DFT results

Task: estimate the r2SCAN+rVV10//rev-vdW-DF2 result for the reaction IrO(chd)* → Ir(chd)* + O* on Ir(111) (chd: 1,3-cyclohexadiene) (remark: the same calculation in rev-vdW-DF2 missed its lab check).
Answer: activation barrier from the adsorbed reactant 0.51 eV

Task: estimate the DFT-r2SCAN result for wurtzite-type Ga0.75Sc0.25N with indium substituted on 16.7% of the cation sites (σ = 0, single SQS configuration, Ga28Sc12In8N48) (remark: not checked against measurements).
Answer: static permittivity perpendicular to c (at fixed strain) 10.81 and static permittivity along c (at fixed strain) 12.85

Q: What does DFT-PBEsol give for rutile TiO2 with 1 Ga for Ti and 1 Cl for O in 8 formula units (lowest arrangement found, stress-free, space group Cm, the ideal rutile cell's axes a ≤ b) (remark: not checked against measurements; undoped rutile TiO2 comes out much too soft; includes local shifts around the defects)?
A: The mean polar displacement of Ti along a is 0.093 Å, the mean polar displacement of Ti along b is 0.093 Å and the mean polar displacement of Ti along c is 0.057 Å.

Task: estimate the r2SCAN+rVV10 result for the band of the rock of CH3 bonded to C (mixed with the C-C stretch of CH3 bonded to C; the higher in wavenumber of 2 such; 2 modes per cell) at the reacting site after the step O-H* + O-Hf(NEtMe)3* → (O)2Hf(NEtMe)2* + HNEtMe (earlier: Hf(NEtMe)4 binds at O-H and loses NEtMe as HNEtMe) on amorphous SiO2 surface with 4.1 OH groups per nm² (lateral cell size 1.5 nm²) (remark: not checked against measurements; one small patch, and a learned potential made the glass; the product may have lower forms).
Answer: infrared intensity (per cell, field normal to the surface) 4.7 km/mol

Q: What does BEEF-vdW on rescaled rev-vdW-DF2 geometries give for In_Si in MoSi2(112) (tetragonal phase, Si termination, depth 0.5 Å) (remark: the same calculation in rev-vdW-DF2 missed its lab check on pure metals)?
A: The substitution energy (In taken from gaseous InH3 minus 3/2 H2, Si returned to solid Si) is -1.72 eV and the segregation energy (from the like site 4.4 Å deep, negative if this site is favored) is -2.10 eV.

Task: estimate the DFT-r2SCAN result for an In atom (with a share of the trapped electrons; neighbours O at 2.10, 2.10, 2.14, 2.29 and 2.32 Å; nearest metal Ga at 2.99 Å; 2.0 Å from the defect) at an O vacancy (charge 0; the missing O was bonded to 3 In and 1 Zn; nearest metals In at 1.4 Å, In at 2.0 Å, In at 2.7 Å, Zn at 2.7 Å and Ga at 3.1 Å) in amorphous InGaZnO4 (cooled at 3 K/ps) (remark: not checked against measurements; a learned potential made the glass; it may ionize in a larger cell; with the core hole its sign may differ).
Answer: initial-state In 1s binding-energy shift (relative to its element's mean in the defect-free film) -0.11 eV and initial-state In 1s binding-energy shift (relative to the same atom without the defect) 0.39 eV

Task: estimate the ωB97M-V/C-PCM//B3LYP-D4 result for H3O⁺-mediated Si–C bond hydrolysis in Si(CH3)3–CH3 (low-k SiCOH cluster model) in aqueous solution (explicit solvation by 3 further H2O, 1 mol dm⁻³ etchant, direct mechanism involving no adduct, as an alternative to the lowest route found) (remark: this method missed its lab check; probably too high, as the hydronium must stay beside the bond).
Answer: Gibbs energy barrier at 25 °C (largest rise from the reactants or any minimum reached first) 166.8 kJ/mol

Q: What does ωB97M-V without VV10//ωB97X-D3(BJ) give for gaseous PtCl(CO)2 (name: dicarbonylchloroplatinum) (remark: not checked against measurements)?
A: The mean static electronic polarizability is 12.0 Å³.

Q: What does r2SCAN+rVV10 give for the reaction SiH3CH3(g) → SiH3* + CH3* (dissociative adsorption) at the two atoms of one dimer (bare Ge and bare Ge) on Ge(001)-(2×1) with all other surface sites capped by H (2.56 nm² slab cell)?
A: The Si-Ge distance at the transition state (a bond that the reaction forms) is 2.59 Å, the C-Ge distance at the transition state (a bond that the reaction forms) is 2.37 Å, the Si-C distance at the transition state (a bond that the reaction breaks) is 2.05 Å and the lower bound on the transition state's imaginary frequency is 228 cm-1.

Q: What does HSE06 ΔSCF give for a Si atom (bonded to 1 H at 1.65 Å and 4 Si at 2.34 to 2.53 Å; bonded to the added H; 4.5 Å into the Si from the interface) at interstitial H (charge -1; 4.5 Å into the Si from the interface) in a stack of Si(110)–SiO2 interface (remark: atoms' shifts narrowly missed their lab check; one small model of the interface; the frozen core made Si's shifts 12% too large in test molecules)?
A: The core-level Si 2p binding-energy shift (relative to the same atom without the defect) is -0.52 eV.

Task: estimate the BEEF-vdW on rescaled rev-vdW-DF2 geometries result for Sb in place of one Ti atom 4.2 Å below the Al-terminated γ-TiAl(110) surface (indices of the four-atom cell) (remark: the same calculation in rev-vdW-DF2 missed its lab check on pure metals).
Answer: substitution energy (Sb taken from gaseous SbH3 minus 3/2 H2, Ti returned to solid Ti) -0.22 eV

Q: What does TASK on r2SCAN+rVV10 geometries give for hexagonal 2H-WS2 (P63/mmc) with S sites 1.56% occupied by N (5.7×10²⁰ dopants/cm³) (bulk layered material, ordered neutral dopants, lattice constants fixed at pristine r2SCAN+rVV10 values, SOC neglected) (remark: not checked against measurements)?
A: The shift on doping of the lowest level into which the valence band edge splits is -0.700 eV, the spectral weight of the lowest level into which the valence band edge splits is 12 %, the shift on doping of the second-lowest level into which the valence band edge splits is 0.148 eV and the spectral weight of the second-lowest level into which the valence band edge splits is 86 %.

Task: estimate the LAK result for L10 AgSbTe2 (structure optimized with r2SCAN) (remark: without dispersion, so weakly bound layers or chains may lie too far apart; the lattice has imaginary phonons at 295 K in one or more functionals).
Answer: product ρλ of resistivity and mean free path (constant mean free path, along a) 17.6 ×10⁻¹⁶ Ω m², product ρλ of resistivity and mean free path (constant mean free path, along c) 25.8 ×10⁻¹⁶ Ω m² and product ρλ of resistivity and mean free path (constant mean free path, from the conductivity's mean over directions) 19.7 ×10⁻¹⁶ Ω m²

Task: estimate the harmonic transition-state theory on optB88-vdW//rev-vdW-DF2 result for the reaction Ta((CH3)3CN)(N(CH3)2)3(NH3)* → Ta((CH3)3CN)(N(CH3)2)3(NH2)* + H* on N-terminated ε-TaN(10-11) (remark: the same calculation in rev-vdW-DF2 missed its lab check on barriers; further bonds break past the saddle).
Answer: log10 of the forward rate constant in s⁻¹ (200 °C) 10.6, log10 of the forward rate constant in s⁻¹ (300 °C) 11.1, log10 of the forward rate constant in s⁻¹ (400 °C) 11.4 and log10 of the backward rate constant in s⁻¹ (300 °C, per site at unit coverages) -4.8

Task: estimate the r2SCAN with semicore states result for an O atom (bonded to 2 Ga and 1 Zn at 1.83 to 1.99 Å) (the higher in coupling of 2 such) in a-In–Ga–Zn–O with cation ratio In:Ga:Zn = 1:3:2 (pristine, quenched model 4) (remark: such values missed their lab check; a learned potential made the glass).
Answer: quadrupole coupling C_Q of ¹⁷O 5.27 MHz

Task: estimate the r2SCAN+rVV10 result for EtCOOH adsorbed on bare TiN(100) (coverage 0.86 per nm², intact) (remark: at best metastable, as a reacted form is lower in r2SCAN+rVV10).
Answer: shortest bond from adsorbate O to surface Ti 2.17 Å, shortest hydrogen bond (O-H···N, from the adsorbate's H to the acceptor) 1.57 Å, largest change in O-H bond length on adsorption 0.086 Å and largest change in C-O bond length on adsorption -0.048 Å

Task: estimate the optB88-vdW//rev-vdW-DF2 result for CH2CHCH2 adlayer on Si-terminated MnP-type RhSi(011) (b < a < c) (simulation cell of 1.58 nm² in the surface plane) (remark: not checked against measurements).
Answer: mean formation energy per adsorbate (0.6 per nm², against CH4(g) and H2(g)) 2.11 eV, mean formation energy per adsorbate (1.9 per nm², against CH4(g) and H2(g)) 2.18 eV, mean formation energy per adsorbate (2.5 per nm², against CH4(g) and H2(g)) 2.21 eV, mean formation energy per adsorbate (3.8 per nm², against CH4(g) and H2(g)) 2.28 eV, mean formation energy per adsorbate (4.4 per nm², against CH4(g) and H2(g)) 2.31 eV and mean formation energy per adsorbate (5.1 per nm², against CH4(g) and H2(g)) 2.36 eV

Q: What does r2SCAN + Boltzmann transport with a constant mean free path give for Rb3Au7 [Cmmm, orthorhombic] (relaxed using the r2SCAN functional, a the shortest axis and b the longest) (remark: this method missed its lab check; the bands' parts of the mean Hall coefficient nearly cancel, so unequal scattering could change even its sign; so anisotropic that a polycrystal's value can lie far from the mean)?
A: The apparent carrier density from the size of the mean Hall coefficient at 295 K is 5.88 ×10²² cm⁻³ and the Hall mobility at 295 K per nm of mean free path is 0.304 cm²/(V s).

Q: What does rev-vdW-DF2//r2SCAN+rVV10 give for the reaction Ba* + 2 F* + 2 Sn(acac)2(g) → Ba vacancy + Ba(acac)2(g) + 2 SnF(acac)(g) at a top Ba atom (originally bonded to 7 F) on (111) facet of BaF2 (lateral cell area of 1.48 nm²) (remark: r2SCAN+rVV10 missed its lab check on which materials etch)?
A: The overall reaction energy per atom removed is 4.66 eV.

Task: estimate the r2SCAN-D4//ωB97X-D3(BJ) result for the gas-phase ion-pair formation e⁻ + GeCl2(NH2)2 → GeCl(NH2)2⁺ + Cl⁻ + e⁻ (remark: not checked against measurements).
Answer: thermochemical threshold energy at 0 K 7.40 eV

Task: estimate the PBEsol + Landauer transport result for the bcc Mo(110) / 15.5 O atoms per nm² / hcp Ru(0001) junction (bottom-to-top order, 14:15 surface-cell match, maximum strain 1.4%, 11° twist between close-packed rows of successive crystals) (remark: the same calculation in r2SCAN missed its lab check on sharp joins of pure metals; an idealized interface; a lower structure may exist).
Answer: specific resistance 3.61 fΩ m², mean electron reflection probability (incident from the lower Mo) 81.0 %, mean electron reflection probability (incident from the upper Ru) 86.0 % and Landauer conductance per area 0.2316 ×10¹⁵ S/m²

Q: What does DFT-r2SCAN give for GaAs (F-43m) with Se on 3.12% of the As sites (6.9×10²⁰ cm⁻³) (periodic array of neutral dopants, at the undoped r2SCAN lattice) (remark: rough, as the carriers share unlike valleys)?
A: The mean linear lattice strain if the cell were freed is 0.250 % and the linear lattice strain per dopant density is 3.65 Å³.

Task: estimate the transition-state theory on r2SCAN+rVV10 result for the reaction Hf(NMe2)4 → Hf(NMe2)3* + NMe2* (Hf(NMe2)4 = tetrakis(dimethylamido)hafnium) at a full inhibitor layer of butanal (bound by butanal → C4H7O* + ½ H2; 4.0 per nm²) on pristine W(110) (1.48 nm² supercell, gas pressure 10 Pa) (remark: not checked against measurements; a higher saddle may lie on the way; the inhibitors move aside, over an unknown barrier; with estimated vibrations).
Answer: log10 of the prefactor of the reaction from the adsorbed state in s⁻¹ (250 °C) 8.2 and log10 of the rate constant of the reaction from the adsorbed state in s⁻¹ (250 °C) -20.9

Task: estimate the DFT-HSE06 result for Nb on Mo's site beside an adatom of H in free-standing monolayer 2H-MoS2 (remark: the same atoms are lower as another defect; not checked against measurements).
Answer: formation energy when neutral (from bcc Nb, H2 gas and bcc Mo) -0.38 eV

Task: estimate the r2SCAN+rVV10 result for monoclinic (P21/c) Hf0.5Zr0.5O2 with Ba on 3.12% of the cation sites and compensating vacancies on 1.56% of the O sites (clamped to the polar phase's (001) plane at -1% biaxial strain, in its own lowest orientation, one quasi-random Zr16Hf15BaO63 cell).
Answer: density 8.001 g/cm³ and effective polar phonon frequency 350 cm-1

Task: estimate the DLPNO-CCSD(T)/CBS//B3LYP-D4 plus ωB97M-V/SMD solvation with no outer waters result for the aqueous equilibrium [WO4]²⁻ + H4SiO4 ⇌ [WO3(H2SiO4)]²⁻ + H2O (ligand, in any protonation state: silicate) (remark: not checked against measurements, and ωB97M-V/SMD's mean absolute error on binding constants is 8.1 log units).
Answer: log10 of the equilibrium constant at 25 °C -3.4

Task: estimate the r2SCAN+rVV10 result for a substrate-free film comprising 5 (111) cation planes of the cubic ZrO2 crystal (P-43m) (at +1.5% biaxial strain, bare, held to its symmetry) (remark: not checked against measurements; keeps its phase only while its symmetry is held; the k-mesh can miss a band edge).
Answer: ionisation energy (face with the higher vacuum level) 6.84 eV, ionisation energy (face with the lower vacuum level) 6.75 eV, electron affinity (face with the higher vacuum level) 2.83 eV, electron affinity (face with the lower vacuum level) 2.75 eV and computed band gap (counting any surface states) 4.00 eV

Task: estimate the ωB97M-V/SMD//B3LYP-D4 result for the aqueous cleavage of the Si-O bond of Si(CH3)-O at a corner of the cage Si4O6, whose other corners bear H (a cluster model of a low-k organosilicate) by water (direct reaction in pure water with 3 more waters included explicitly, no intermediate adduct) (remark: this method missed its lab check).
Answer: gas-phase electronic part of the Gibbs energy barrier at 25 °C 73.9 kJ/mol, continuum solvation part of the Gibbs energy barrier at 25 °C -37.3 kJ/mol, zero-point part of the Gibbs energy barrier at 25 °C -0.7 kJ/mol, thermal enthalpy part of the Gibbs energy barrier at 25 °C -2.9 kJ/mol and entropic (-TΔS) part of the Gibbs energy barrier at 25 °C 51.6 kJ/mol

Task: estimate the scalar-relativistic ωB97M-V result for a neutral N atom interacting with a neutral Ag atom in vacuum (b = 0 trajectory on the lowest electronic state found, as a function of relative translational energy) (remark: not checked against measurements).
Answer: distance of closest approach (at 1 eV) 1.598 Å, distance of closest approach (at 3 eV) 1.485 Å, distance of closest approach (at 10 eV) 1.293 Å, distance of closest approach (at 30 eV) 1.078 Å, distance of closest approach (at 100 eV) 0.836 Å and distance of closest approach (at 300 eV) 0.637 Å

Task: estimate the LAK on r2SCAN geometries result for an O atom (bonded to 3 Ga; 3.74 Å from the defect) at interstitial H (charge +1; as a hydroxyl; nearest metals Ga at 2.3 Å, Zn at 2.5 Å, Ga at 2.5 Å, Ga at 2.5 Å and Zn at 2.8 Å) in a-In–Ga–Zn–O with cation ratio In:Ga:Zn = 1:4:1 (remark: such values missed their lab check; a learned potential made the glass).
Answer: quadrupole coupling C_Q of ¹⁷O 3.74 MHz

Task: estimate the scalar-relativistic r2SCAN result for a neutral Al atom interacting with a neutral Ca atom in vacuum (different orbitals for different spins, lowest state found).
Answer: net number of unpaired spins (0.15 Å apart) 3, net number of unpaired spins (0.2 Å apart) 1, net number of unpaired spins (0.25 Å apart) 1, net number of unpaired spins (0.3 Å apart) 1, net number of unpaired spins (0.35 Å apart) 1 and net number of unpaired spins (0.4 Å apart) 1

Q: What does RPBE + a Boltzmann size-effect model give for Os [P63/mmc, hexagonal] (grain-boundary-free, perfectly rough surfaces (p = 0), orientationally averaged) (remark: not checked against measurements)?
A: The square-wire resistivity at 295 K (5 nm wide) is 19.8 μΩ cm, the square-wire resistivity at 295 K (10 nm wide) is 13.8 μΩ cm, the square-wire resistivity at 295 K (20 nm wide) is 10.8 μΩ cm and the square-wire resistivity at 295 K (50 nm wide) is 9.05 μΩ cm.